DFT results

Task: estimate the HSE06 hybrid DFT result for GaMo3B3 in Imm2 (remark: doubtful: it includes the strain energy of another functional's geometry).
Answer: formation energy referenced to the Immm phases of Mo3B4 and Mo3Ga4 17.66 meV/atom